Calculated properties

At the RPBE//rev-vdW-DF2 level, Ti(N(CH3)2)2Cl2 adsorbed on Al-terminated γ-TiAl(110) precovered with 7.3 CH3 per nm² (1.37 nm² cell) (remark: a rough estimate, and no saddle; the path's top lies elsewhere) shows a penetration barrier through the adlayer, relative to the gas-phase molecule of 4.54 eV.